## AgGeS<sub>4</sub>Sc (space group I-4)
HSE06 results
remark: without LO-TO splitting
highest zone-center phonon: 389 cm-1

## SrZnO<sub>2</sub> (strontium zincate) (space group Pnma), at 8 GPa
HSE06 results
lowest optical phonon at the zone centre (negative if imaginary): 37.25 cm⁻¹

## Co<sub>2</sub>CrTa<sub>2</sub>V (space group C2/m)
r²SCAN results
remark: without LO-TO splitting
highest zone-center phonon: 344 cm-1

## C<sub>4</sub>Si<sub>3</sub>Ti (space group P3m1), +0.8% uniaxial strain along [0001]
GGA-PBEsol results
lowest optical phonon at the zone centre (negative if imaginary): 105.0 cm⁻¹
mean lattice thermal conductivity at 300 K: 127.5 W/(m K)
lattice thermal conductivity across the c axis at 300 K: 167.0 W/(m K)
lattice thermal conductivity along the c axis at 300 K: 48.38 W/(m K)
mean lattice thermal conductivity at 300 K with a single isotope of each element: 143.7 W/(m K)

## As<sub>2</sub>Cu<sub>3</sub>Mo (space group P-4m2)
HSE06 results
elastic constant C33: 246.7 GPa
elastic constant C44: 21.06 GPa
Poisson's ratio (Hill average): 0.361
longitudinal speed of sound in a polycrystal: 4.703 km/s
transverse speed of sound in a polycrystal: 2.193 km/s
elastic Debye temperature: 299.8 K

## VPt2Al (space group Fm-3m)
GGA-PBEsol results
formation energy: -0.58 eV/atom

## GaIn<sub>4</sub>PSb<sub>4</sub> (space group R3m)
HSE06 results
calculated band gap: 0.00 eV

## FeMnZn<sub>4</sub> (space group P4/mmm), +0.8% uniaxial strain along [100]
PBEsol+DMFT results
largest lasting moment of a d shell in the paramagnet: 3.169 μB
largest instantaneous moment of a d shell: 3.380 μB

## Nb (space group Fddd), +0.75% biaxial strain in the (010) plane
EAM (force field) results
remark: without LO-TO splitting
highest zone-center phonon: 183 cm-1

## ordered Ba<sub>0.5</sub>Sr<sub>1.5</sub>Zn (space group P4mm)
GGA-PBEsol results
bulk modulus: 19 GPa

## Hf<sub>2</sub>NSc (space group P6<sub>3</sub>/mmc)
PET-OMat-S (machine-learned potential) results
lowest optical phonon at the zone centre (negative if imaginary): 32.52 cm⁻¹

## La<sub>2</sub>O<sub>6</sub>PdZn (space group R-3)
GGA-PBEsol results
electron effective mass: 1.81 m_e

## Cd<sub>2</sub>Pb<sub>3</sub>SeTe<sub>4</sub> (space group R-3m)
TM results
volume: 30.0 Å³/atom

## Ga<sub>2</sub>HgSe<sub>2</sub>Te<sub>2</sub> (space group C2)
r²SCAN results
hole mass (harmonic mean over directions): 0.237 m_e

## NbO<sub>7</sub>Sn<sub>2</sub>Ta (space group Cm), +1% uniaxial strain along [001]
r²SCAN results
volume: 14.2 Å³/atom

## marcasite-type nickel diselenide
LDA results
lowest optical phonon at the zone centre (negative if imaginary): 82.08 cm⁻¹

## C<sub>2</sub>Cr<sub>2</sub>Sr (space group I4/mmm)
HSE06 results
magnetic moment: 0.97 μB/atom

## Ga<sub>2</sub>Na<sub>2</sub>OSe<sub>3</sub> (space group C2), +0.5% uniaxial strain along [010]
r²SCAN results
longest distance from Se to its first shell of neighbours: 2.427 Å
mean transverse strain: -0.202 %

## GeNb<sub>4</sub>Sc<sub>4</sub>Sn<sub>3</sub> (space group I4mm)
rev-vdW-DF2 results
remark: doubtful: it includes the strain energy of another functional's geometry
energy of mixing from ScNbGe and ScNbSn in the P4/nmm structure: 14.54 meV/atom

## Hf<sub>3</sub>S<sub>5</sub>Se<sub>3</sub>Ti (space group P3m1)
rVV10 results
volume: 23.4 Å³/atom

## AcLaSe<sub>4</sub>Tl<sub>2</sub> (space group P2/m)
HSE06 results
mean distance from Se to its 6 nearest neighbours: 3.236 Å

## Ba<sub>2</sub>Bi<sub>3</sub>PZn<sub>4</sub> (space group C222), +1.5% biaxial strain in the (001) plane
HSE06 results
mean in-plane stress, positive in tension: 1.299 GPa

## V2WSi6 (space group C222)
PET-MAD-S 1.6 (machine-learned potential) results
lowest optical phonon at the zone centre (negative if imaginary): 176.5 cm⁻¹

## HfPtS<sub>6</sub>Zr (space group P3m1)
r2SCAN+D3(BJ) results
formation energy: -1.43 eV/atom

## N<sub>4</sub>TiV<sub>2</sub>W (space group P3m1), on the lattice of TiTa2WN4
HSE06 results
density of states within about 0.2 eV of the Fermi level: 0.182 states/eV per atom

## Ga<sub>2</sub>STe<sub>2</sub> (space group Imm2), at 4 GPa
PET-MAD-S 1.6 (machine-learned potential) results
volume: 25.8 Å³/atom

## AgTlSe2 (space group R-3m), +1.2% biaxial strain in the (11-20) plane
GGA-PBEsol results
strain normal to the (11-20) plane: -1.268 %

## ordered Si<sub>0.5</sub>Sn<sub>0.5</sub> (space group P-6m2), at 2 GPa
r2SCAN-L results
volume: 26.3 Å³/atom

## CuLuO<sub>2</sub> (space group P6<sub>3</sub>/mmc)
SevenNet-l3i5 (machine-learned potential) results
remark: without LO-TO splitting
highest zone-center phonon: 726 cm-1

## MgRb<sub>2</sub>Se<sub>4</sub>Si (space group I-42m), on the lattice of Rb2MgSiS4
TASK results
calculated band gap: 4.39 eV

## AgBO<sub>4</sub>Zn<sub>2</sub> (space group I-42m)
LAK results
calculated band gap: 1.19 eV

## In6AlP5As2 (space group R3m)
PET-OMat-S (machine-learned potential) results
elastic constant C44: 26.89 GPa
Poisson's ratio (Hill average): 0.275
Vickers hardness (empirical estimate): 4.630 GPa
longitudinal speed of sound in a polycrystal: 4.643 km/s
transverse speed of sound in a polycrystal: 2.588 km/s
elastic Debye temperature: 288.0 K